Computed values

PET-MAD-S 1.6 (machine-learned potential) predicts that ZrTiTe₃ in No. 11 (remark: without LO-TO splitting) has a highest-frequency Γ mode without LO–TO splitting of 257 cm-1.

HSEsol predicts that a sheet of YBiO₂I₂ in No. 99 (1L) (remark: doubtful) has an ionization potential of 6.81 eV.

LDA gives a neutral Y vacancy (3-fold site) in Y₃Se₂ in No. 166 (cell size N_atoms = 35) a density of states within about 0.4 eV of the Fermi energy of 0.779 states/eV per atom.

optPBE-vdW predicts that La-site vanadium in A-type La₂O₃ (site fraction 1/18) has a substitution energy E_sub of 4.06 eV.

HSE03+SOC gives Si-site Ge (next to 9 Si, 4 Ti and 1 W) in Ti₃WSi₈ in No. 21 (site fraction 1/16) a density of states within about 0.4 eV of the Fermi energy of 0.287 states/eV per atom.

HSE06 predicts that Mn-site Mo in Mn₂Ni₅Si in No. 55 (site fraction 1/8) (remark: doubtful: it includes the strain energy of another functional's geometry) has a substitution energy E_sub of 1.58 eV.

PBEsol gives Cu₃Al in No. 71 a θ_D from elastic constants of 363.0 K.

r²SCAN+rVV10 predicts that the (001) face of YCo₄Sn₆ in No. 121 (9.3 Å thin film) (remark: doubtful: it includes the strain energy of another functional's geometry) has a γ_surf of 1.29 J m⁻².

SevenNet-l3i5 (machine-learned potential) gives Mo₃WS₆ in No. 6 a B_0 of 94 GPa.

PBEsol gives PbAl₂ZrO₆ in No. 164 a hole effective mass m_h* harmonically averaged over directions of 1.431 mₑ, a Voigt–Reuss–Hill shear modulus of 59.16 GPa, a Hill Young's modulus E_H of 158.2 GPa, an elastic stiffness c11 of 200.8 GPa and an elastic stiffness c12 of 113.3 GPa.

r²SCAN+D3(BJ) gives a sheet of VSe₂ in No. 160 (number of layers: 3) (remark: doubtful) an ionization potential of 5.46 eV.

r2SCAN predicts that a neutral Pd vacancy in SrPdSn₃ in No. 107 (cell size N_atoms = 25) has a density of states within about 0.4 eV of the Fermi energy of 0.336 states/eV per atom.

HSE12 gives Au-site Pd in Y₂Au in No. 62 (site fraction 1/8) a density of states within about 0.4 eV of the Fermi energy of 0.605 states/eV per atom.

HSE06 gives the (112̄0) face of TiSi₂C₃ in No. 156 (6.3 Å thin film) an ionization potential of 5.05 eV.

PBEsol gives a (100) film of YZnSn₂ (around 9 angstroms thick, outermost tin swapped out for germanium) a mean nearest-neighbour (NN) spacing of 2.732 Å, a thickness d from the bottommost to the topmost atom of 6.263 Å and a distance from a substituted site to the nearest host atom in the film of 2.451 Å.

r2SCAN predicts that As substituting for Se (site 2 of 3) in Mg2CdSe3 in Cc (1 in 18) has a net spin magnetic moment per cell of 1 μB and a maximum site-projected spin moment of 0.421 μB.